Computed values

r²SCAN with HSE06 band edges run on cassiterite (SnO2), Mo substituting for Sn (MoSn) (remark: further charges may be stable) finished: number of unpaired electrons (q = +2) = 0.00, number of unpaired electrons (q = +1) = 1
r²SCAN+rVV10 with HSE06 band edges run on Rb5LiO2Te [#123], missing Rb atom (VRb), Wyckoff position 1a (0, 0, 0) (remark: further charges may be stable) finished: number of unpaired electrons (q = 0) = 1, number of unpaired electrons (q = -1) = 0.00
r²SCAN with HSE06 band edges run on CaCrO4 [I41/amd], interstitial Ca (remark: further charges may be stable) finished: number of unpaired electrons (q = +2) = 0.00, number of unpaired electrons (q = +1) = 1, number of unpaired electrons (q = 0) = 2
r²SCAN with HSE06 band edges run on Ba2MgSi2O7 [C2/c], F on O's site, site 8f at 0.11 0.13 0.13 finished: number of unpaired electrons (q = +1) = 0.00, number of unpaired electrons (q = 0) = 1, number of unpaired electrons (q = -1) = 0.00